Calculations on dichlorobis(cyclopentadienyl)hafnium adsorbed on a full inhibitor layer of butanethiol (bound by BuSH → C4H9S* + ½ H2; 5.7 per nm²), less one molecule per cell, on clean Ru(0001) surface (1.57 nm² surface unit cell) with rev-vdW-DF2//r²SCAN+rVV10 (remark: not checked against measurements) yield an adsorption energy for molecular (undissociated) adsorption, negative if favorable of -0.55 eV. Calculations on tetrakis(ethylmethylamido)hafnium adsorbed on a full inhibitor layer of (dimethylamino)trimethylsilane (bound by SiMe3(NMe2) + H* → SiC3H9* + C2H7N; 2.8 per nm²), less one molecule per cell, on amorphous SiO2 with 4.1 OH per nm² (1.45 nm² cell) with rev-vdW-DF2//r²SCAN+rVV10 (remark: not checked against measurements; one patch of a glass that a learned potential made; the slab has a lower form) yield an adsorption energy for molecular (undissociated) adsorption, negative if favorable of -0.75 eV. With ωB97M-V//r²SCAN+rVV10, we obtain for bis(ethylcyclopentadienyl)ruthenium adsorbed on a full inhibitor layer of acetic acid (bound by AcOH + OH* → C2H3O2* + H2O; 6.7 per nm²), less one molecule per cell, on amorphous HfO2 with 6.7 OH/nm² (1.19 nm² surface unit cell) (remark: not checked against measurements; one patch of a glass that a learned potential made) an adsorption energy for molecular (undissociated) adsorption, negative if favorable of -0.77 eV. With rev-vdW-DF2//r²SCAN+rVV10, we obtain for tetrakis(dimethylamido)molybdenum adsorbed on a full inhibitor layer of acetylacetone (enol) (bound by Hacac + NH2* → C5H7O2* + NH3; 3.4 per nm²), less one molecule per cell, on amorphous Si3N4 film surface with NH2 and NH site densities of 4.3 and 4.3 nm⁻², respectively (1.16 nm² surface unit cell) (remark: not checked against measurements; one patch of a glass that a learned potential made; the slab has a lower form) an adsorption energy for molecular (undissociated) adsorption, negative if favorable of -0.99 eV. Calculations on tetrakis(dimethylamido)molybdenum adsorbed on a full inhibitor layer of aniline (bound by aniline → C6H6N* + ½ H2; 2.0 per nm²) on clean W(110) surface (1.48 nm² surface unit cell) with rev-vdW-DF2//r²SCAN+rVV10 (remark: not checked against measurements) yield an adsorption energy for molecular (undissociated) adsorption, negative if favorable of -0.83 eV. With RPBE//r²SCAN+rVV10, we obtain for butanethiol adsorbed on (110)-oriented Mo with a (2×1) superstructure of O in threefold hollows (one O per two surface Mo atoms) (1.12 nm² surface unit cell) (remark: not checked against measurements) an adsorption energy for molecular (undissociated) adsorption, negative if favorable of 0.03 eV.